Simulation summary

At the r2SCAN level, CsTlZnB2O5 (P-1) shows a ρ of 5.10 g/cm³, an energy relative to the most stable decomposition products of 37 meV atom⁻¹ and a cohesive energy per atom of 5.15 eV atom⁻¹. According to r2SCAN, Ti6W3Re3C12H (P-62m) (no spin) has a ρ of 10.54 g/cm³, a cohesive energy per atom of 7.08 eV atom⁻¹ and a D(EF) of 0.39 per eV per atom. At the r²SCAN+U level, Ca5V3O13 (P-6) shows a ρ of 3.16 g/cm³ and an energy relative to the most stable decomposition products of -4 meV atom⁻¹. According to r2SCAN, Ba2Hf6N9 (P-31m, no. 162) has a ρ of 9.77 g/cm³, a cohesive energy per atom of 6.77 eV atom⁻¹ and a D(EF) of 0.105 per eV per atom. According to r2SCAN, Ru2W3O12 (Cmm2) has a ρ of 8.03 g/cm³, an energy relative to the most stable decomposition products of 105 meV atom⁻¹, a cohesive energy per atom of 6.00 eV atom⁻¹ and a D(EF) of 0.09 per eV per atom. According to r²SCAN+D4, ScTe3 (P21/m, no. 11) has a ρ of 5.88 g/cm³, an energy relative to the most stable decomposition products of 105 meV atom⁻¹ and a D(EF) of 0.29 per eV per atom. At the r2SCAN level, CaHf2TiRu4 (R-3m, no. 166) shows a ρ of 10.60 g/cm³, an energy relative to the most stable decomposition products of 142 meV atom⁻¹, a cohesive energy per atom of 6.08 eV atom⁻¹ and a D(EF) of 0.37 per eV per atom. According to HSE06, Ga7Ti8IrO28 (P1) has a ρ of 4.57 g/cm³. At the r2SCAN level, MnNb35N18 (P1, no. 1) shows a ρ of 8.16 g/cm³, an energy relative to the most stable decomposition products of 19 meV atom⁻¹ and a cohesive energy per atom of 6.85 eV atom⁻¹. According to r2SCAN, Cd2PCl (I-42d, no. 122) has a ρ of 4.34 g/cm³, an energy relative to the most stable decomposition products of 41 meV atom⁻¹ and a cohesive energy per atom of 2.29 eV atom⁻¹. At the r²SCAN+rVV10 level, marcasite-type NiSe2 shows a ρ of 6.53 g/cm³, an energy relative to the most stable decomposition products of 8 meV atom⁻¹ and a cohesive energy per atom of 3.78 eV atom⁻¹. In the lab, it shows a density of 6.72 g/cm³ (kullerudite, calculated from X-ray cell). According to r²SCAN+rVV10, Cd4TeSe3 (P-43m) has a ρ of 5.66 g/cm³, an energy relative to the most stable decomposition products of 11 meV atom⁻¹ and a cohesive energy per atom of 2.65 eV atom⁻¹. According to r2SCAN, Ba2CaSi2O5Br4 (P4212, no. 90) has a ρ of 3.69 g/cm³, an energy relative to the most stable decomposition products of 72 meV atom⁻¹ and a cohesive energy per atom of 5.32 eV atom⁻¹. At the r²SCAN+rVV10 level, Ag2Al2Te3Se (C2, no. 5) shows a ρ of 5.30 g/cm³, an energy relative to the most stable decomposition products of 15 meV atom⁻¹ and a cohesive energy per atom of 3.47 eV atom⁻¹. At the r2SCAN level, V2Fe3Co4Pd9 (P4/mmm, no. 123) shows a ρ of 10.11 g/cm³, an energy relative to the most stable decomposition products of 96 meV atom⁻¹, a cohesive energy per atom of 4.52 eV atom⁻¹ and a D(EF) of 0.87 per eV per atom. According to r²SCAN+U, BaFeO4 (Pnma) has a ρ of 4.69 g/cm³ and an energy relative to the most stable decomposition products of 122 meV atom⁻¹. At the r2SCAN level, Sc2Ge2O7 (I-42d, no. 122) shows a ρ of 5.18 g/cm³ and a cohesive energy per atom of 5.99 eV atom⁻¹. According to r²SCAN+rVV10, YInS2 (R-3m, no. 166) has a ρ of 4.39 g/cm³, an energy relative to the most stable decomposition products of 65 meV atom⁻¹ and a cohesive energy per atom of 4.91 eV atom⁻¹. At the r2SCAN level, NbVO5 (Pnma, no. 62) shows a ρ of 3.90 g/cm³, an energy relative to the most stable decomposition products of 112 meV atom⁻¹ and a cohesive energy per atom of 6.22 eV atom⁻¹. According to r²SCAN+U, Al4Mo2O9 (C2/m, no. 12) has a ρ of 4.58 g/cm³ and an energy relative to the most stable decomposition products of 42 meV atom⁻¹. At the r²SCAN+U level, LaMoO3 (Pnma, no. 62) shows a ρ of 6.98 g/cm³ and an energy relative to the most stable decomposition products of -72 meV atom⁻¹. According to r²SCAN+rVV10, Cs3Nb9Sb7 (P-6m2) has a ρ of 6.55 g/cm³, a cohesive energy per atom of 4.72 eV atom⁻¹ and a D(EF) of 0.642 per eV per atom. According to r2SCAN, Ni8Rh4SnSb8Te7 (P3m1) (no spin) has a ρ of 8.13 g/cm³, a cohesive energy per atom of 3.82 eV atom⁻¹ and a D(EF) of 0.379 per eV per atom. At the r2SCAN level, Rb4Sc14Se14S7 (C2/m) shows a ρ of 3.85 g/cm³, an energy relative to the most stable decomposition products of 33 meV atom⁻¹, a cohesive energy per atom of 4.94 eV atom⁻¹ and a D(EF) of 0.27 per eV per atom.